DFT results

Within r²SCAN, cubic perovskite KNbO3 (at 16 GPa) (remark: doubtful) is found to have a directional harmonic mean hole mass ⟨1/mh*⟩⁻¹ of 1.386 m0. SiC (space group No. 156) (+0.75% shear strain between [11-20] and [0001]) was studied in GGA-PBEsol, where its directional harmonic mean hole mass ⟨1/mh*⟩⁻¹ equals 0.639 m0, its median optical transition energy equals 7.180 eV, its strain energy equals 0.287 meV atom⁻¹ and its shear stress σs equals 1.188 GPa. Measurements on unstrained SiC (6H, P63mc) find a hole mass of 1 m_e (single overall value).